With PBEsol, we obtain for a single Co adatom on Ta(100) (remark: the same calculation in r2SCAN+rVV10 missed its lab check on barriers) a hopping diffusion barrier in the easiest direction of 1.301 eV. With PBEsol ΔSCF on r2SCAN+rVV10 geometries, we obtain for an O atom (in C3H7O; bonded to C, and to Ga of the surface) of reacted iPrOH (split into C3H7O (on Ga) and H (on N)) on bare GaN(101̄0) surface (surface concentration Γ = 1.01 nm⁻²) (remark: not checked against measurements; other products may be lower) a core-level O 1s binding-energy shift (relative to O bonded to H and C in gaseous iPrOH) of -3.13 eV. Calculations on Mo(acac)3* ⟶ Mo(CH₃C(O)CC(CH₃)O)(acac)2* + H* over Mo(110) at a precoverage of 14.3 Zn nm⁻² (1.75 nm² cell, acac: acetylacetonate) with harmonic transition-state theory on RPBE//rev-vdW-DF2 (remark: may be too fast, as any rise to the separated fragments isn't counted) yield a log10 of the reaction probability per collision from the gas (300 °C) of -41.0. Calculations on a Zn atom (bonded to 5 O at 2.01 to 2.38 Å) in amorphous In-Ga-Zn-O (In:Ga:Zn = 5:1:6) (sample 6, generated by quenching, no defect introduced) with HSE06 on r2SCAN geometries (remark: such values missed their lab check; a learned potential made the glass; the sign means little, as η is near 1) yield a quadrupole coupling C_Q of ⁶⁷Zn of -23.3 MHz. Calculations on interstitial H near the interface of amorphous HfO2 on monolayer WSe2 (0.3 Å into the monolayer WSe2 from interface 1, bonded to 1 O at charge +1, bonded to 1 Hf at charge -1) with HSE06+D3(BJ) (remark: one site in one model; this method missed its lab check) yield a transition level above valence band of monolayer WSe2 (+1/-1) of 1.59 eV, a transition level below conduction band of monolayer WSe2 (+1/-1) of 0.16 eV, a transition level above valence band of amorphous HfO2 (+1/-1) of 3.95 eV and a transition level below conduction band of amorphous HfO2 (+1/-1) of 1.60 eV. Calculations on a P substitutional on O (PO) in zincite (zinc oxide) (net spin moment: 1 μB for charge +2, 0 μB for charge +1) with HISS (remark: one charge is never the lowest (negative U); such values missed their lab check) yield a relaxation energy (charge +2, from the geometry of charge +1) of 1.01 eV, a Huang Rhys factor (charge +2, from the geometry of charge +1) of 52, an effective phonon energy (charge +2, along the +2/+1 configuration coordinate) of 16 meV, a relaxation energy (charge +1, from the geometry of charge +2) of 0.96 eV, a Huang Rhys factor (charge +1, from the geometry of charge +2) of 51 and an effective phonon energy (charge +1, along the +2/+1 configuration coordinate) of 16 meV. Calculations on an In atom (neighbours O at 2.03, 2.11 and 2.18 Å; H at 1.77 Å; nearest metal In at 3.06 Å; 1.77 Å from the defect) at an O vacancy with one H 2.5 Å away (charge 0; as H on metal; the missing O was bonded to 3 In; the metals nearest to the vacant site are In at 2.1 Å, In at 2.1 Å, In at 2.2 Å, Zn at 2.9 Å and Ga at 3.5 Å) in amorphous InGaZnO4 (cooled at 3 K/ps) with HSE06 on r2SCAN geometries (remark: a learned potential made the glass; it may ionize in a larger cell; this form is never the stable one in HSE06) yield a net s spin on the atom (in its PAW sphere) of 0.017 electrons, a net p spin on the atom (in its PAW sphere) of 0.028 electrons and a net d spin on the atom (in its PAW sphere) of 0.011 electrons. With DD-PBE0 on HSE06 geometries, we obtain for the Lu–Lu complex (LuHf–LuHf) in monoclinic hafnia (P2₁/c, #14) (charge -1, spin 1/2, about C1 symmetry, nucleus: Hf with 7 O at 2.05 to 2.21 Å, 2.1 Å from the atom with the most spin) (remark: this charge is never the stable one) a net spin on the atom (in its Voronoi cell) of -0.015 electrons. With r2SCAN on HSE06 geometries, we obtain for the S–C complex (SN–CN) in wurtzite aluminum nitride (charge +1, spin 1/2, about Cs symmetry, nucleus: C with 4 Al at 1.94 to 2.03 Å, part of the defect and with the most spin) (remark: in a test radical the isotropic part was over 25% off the all-electron value) an isotropic ¹³C hyperfine coupling a of 74.2 MHz and an axial ¹³C hyperfine coupling b (A∥ = a + 2b) of 57.9 MHz. With r2SCAN on r2SCAN+rVV10 geometries, we obtain for a Sn atom (in C5H15N2O3Sn; bonded to O and 2 N, and to O of the surface) of the adsorbed product of the step O-SnMe(NMe2)2* + O3 → O-Sn(NMe2)2(OOOMe)* (earlier: SnMe(NMe2)3 binds at O-H and loses NMe2 as HNMe2) on α-cristobalite SiO₂(101) with 4.9 Q³ silanols/nm² (surface concentration Γ = 0.61 nm⁻²) (remark: the product may have lower forms) a Bader charge of Sn (ground state) of 2.23 e, a Bader charge of Sn (with the core hole, counting its charge) of 2.45 e and an adsorbate's gain of Bader electrons with the core hole (which overstates the charge transfer) of 0.19. With r2SCAN, we obtain for a Ga atom (bonded to 4 O; 3.22 Å from the defect) at interstitial H (charge -1; as H on metal; nearest metals Zn at 1.6 Å, Zn at 2.0 Å, Zn at 3.2 Å, Ga at 3.2 Å and Zn at 3.5 Å) in amorphous Ga-Zn oxide (Ga:Zn = 1:1) (remark: not checked against measurements; a learned potential made the glass; usually not the lowest form at this charge; without the cell's charged background, about 0.2 eV higher per unit of positive charge; with the core hole its sign may differ) an initial-state Ga 1s binding-energy shift (relative to its element's mean in the defect-free film) of 0.11 eV and an initial-state Ga 1s binding-energy shift (relative to the same atom without the defect) of 0.08 eV. With ωB97M-V/SMD//B3LYP-D4, we obtain for the splitting of the Si–N linkage of Si(NH₂)F₂-NHSiH₃ (a molecular model of silicon nitride) by a pair of HF molecules in aqueous media (with 3 extra water molecules treated explicitly, 1 mol L⁻¹ preassembled etchant, via an associative pathway) (remark: this method missed its lab check; probably overstates the barrier, as another protonated group would leave first; rough, as its top isn't a saddle; ωB97M-V's Si-N barriers are far below those from measured etch rates) a Gibbs energy barrier at 25 °C (largest rise from the reactants or any minimum reached first) of 51.1 kJ/mol and a log10 of the Eyring rate per bond in s⁻¹ (25 °C, 1 mol/L of preassociated etchant) of 3.8. Calculations on the etch step (*N)2(*NH)Si(NH2) + HF(g) + MeOH(g) → (*N)2(*NH)SiF + CH3OH(g) + NH3(g) (HF replacing NH2, with MeOH as the proton's relay) on beta-Si₃N₄ (0001) surface bearing 6.0 NH₂ and 6.0 NH per nm² (in-plane supercell area: 1.50 nm2) with HSE06-D3(BJ)//r2SCAN+rVV10 (remark: not checked against measurements) yield a reaction energy (from the separated reactants to the separated products) of -0.89 eV, a reaction energy (from the separated reactants to the adsorbed products, before desorption) of -1.66 eV and a desorption energy of both gaseous products of 0.77 eV. Calculations on the elementary step CH₂CCH₂O* + * → CH₂CCH₂* + O* on Co(0001) with optB88-vdW//rev-vdW-DF2 (remark: not checked against measurements; the program warned about an electronic state) yield a reaction energy (each species adsorbed separately) of -0.61 eV. With r2SCAN-D4/SMD//B3LYP-D4, we obtain for the breaking of the Y-O bond in a cluster model of Y₂O₃, Y(OH)₂(H₂O)-OY(OH)₂(H₂O), on reaction with F⁻ in the aqueous phase (plus 3 explicit H2O, etchant conc. 1 M, route beginning with attachment of the incoming group to the metal) (remark: this method missed its lab check; the change with temperature is unreliable; rough, as its top isn't a saddle; the metal has fewer neighbors than in many solids, so may react far more easily than its film; the metal may hold too few waters; ωB97M-V's barriers on metals are below measured ones; forms with a further bridge, which can be much lower, were left out) a log10 of the Eyring rate per bond in s⁻¹ (80 °C, 1 mol/L of etchant) of 8.7. Calculations on the oxidation of the Ge-Ge bond in the GeH(GeH₃)(OH)-GeH₃ cluster (a model for germanium) by H₂O₂ in the presence of F⁻ in aqueous medium (microsolvated with 3 more H2O, 1 mol/L etchant, pre-formed etchant complex, alternative route, oxidation in several steps) with ωB97M-V/C-PCM//B3LYP-D4 (remark: this method missed its lab check; ωB97M-V's barriers for Ge and SiGe are far above those from measured etch rates) yield a Gibbs energy barrier at 25 °C (largest rise from the reactants or any minimum reached first) of 139.9 kJ/mol. With PBEsol on rescaled r2SCAN geometries, we obtain for cleavage through a sheet of Hf on Ir sites in the (111) plane of Ir (Fm-3m) (3.91 Hf per nm² or 1 per 4 primitive cells of the plane, neutral cell, cut between atomic planes 2.22 Å apart) (remark: not checked against measurements) a change in the rigid work of separation per Hf atom (from the pure crystal's) of 0.10 eV, a peak traction (in rigid separation, estimated at r2SCAN's peak opening) of 42.7 GPa and a relative change in the peak traction (from the pure crystal's, estimated at r2SCAN's peak opening) of -4.6 %. With HSE06 on r2SCAN geometries, we obtain for an O atom (bonded to 2 In and 2 Zn; 4.00 Å from the defect) at interstitial H (charge -1; as a hydroxyl; nearest metals Zn at 2.3 Å, Zn at 2.5 Å, In at 2.6 Å, In at 2.6 Å and In at 2.8 Å) in amorphous In-Zn-O with In:Zn = 1:2 (remark: such values missed their lab check; a learned potential made the glass; it may ionize in a larger cell; metals trap two of the electrons, and in HSE06 such forms are almost never as stable as charge +1; includes a lasting rearrangement of the glass; the sign means little, as η is near 1) a quadrupole coupling C_Q of ¹⁷O of -2.04 MHz. Calculations on a substitutional Ag impurity (AgC) in diamond (carbon) (charge -1, spin 1, about C3v symmetry, nucleus: C with 4 C at 1.47 to 1.56 Å, 2.64 Å from the atom with the most spin, mean of 3 alike) with HSE06 yield a principal ¹³C hyperfine value (smallest in size) of -8.04 MHz, a principal ¹³C hyperfine value (middle in size) of -8.89 MHz, a principal ¹³C hyperfine value (largest in size) of -9.55 MHz and a core-polarization part of the isotropic ¹³C hyperfine coupling of 1.01 MHz. Calculations on an O atom (bonded to 2 In and 1 Zn at 1.89 to 2.13 Å) in amorphous In-Ga-Zn-O (In:Ga:Zn = 1:1:2) (sample 8, generated by quenching, no defect introduced) with r2SCAN (remark: such values missed their lab check; a learned potential made the glass) yield a quadrupole coupling C_Q of ¹⁷O of 3.85 MHz and a field-gradient asymmetry η of 0.71. With r2SCAN, we obtain for a Sb substitutional on C (SbC) in cubic titanium carbide (Fm3̄m, #225) (chemical-potential range limited by precipitation of the pure elements or by vacancies forming spontaneously, without other compounds as competing phases) (remark: not checked against measurements) a solution energy (Ti-rich, Sb from bulk Sb) of 5.90 eV and a solution energy (C-rich, Sb from bulk Sb) of 6.70 eV. With PBEsol on HSE06 geometries, we obtain for a Cu substitutional on Hf (CuHf) in hafnon (hafnium silicate) (charge +1, spin 2, about C1 symmetry, nucleus: O with 1 Si at 1.67 Å and 1 Hf at 2.15 Å, 2.94 Å from the atom with the most spin) (remark: a lower, rearranged state exists) an isotropic ¹⁷O hyperfine coupling a of -6.02 MHz, an axial ¹⁷O hyperfine coupling b (A∥ = a + 2b) of -18.8 MHz, a quadrupole coupling eQVzz/h of ¹⁷O of -6.83 MHz and a net spin on the atom (in its Voronoi cell) of 0.540 electrons. Calculations on the reaction CCTBA → CO* + C11H10Co2O5* (dissociative adsorption) on clean Cu(111) (0.88 nm² simulation cell) with rev-vdW-DF2//r2SCAN+rVV10 (remark: not checked against measurements) yield a reaction energy (from the separated reactants to the product) of -1.69 eV. With HSE06, we obtain for the N–Mg complex (NO–MgZr) in baddeleyite (zirconium dioxide) (charge +2, spin 1/2, on the O site with 3 Zr at a mean 2.09 Å, about C1 symmetry, nucleus: Zr with 7 O at 2.05 to 2.29 Å, 3.09 Å from the atom with the most spin) (remark: the isotropic part lacks core polarization) an axial ⁹¹Zr hyperfine coupling b (A∥ = a + 2b) of -3.03 MHz.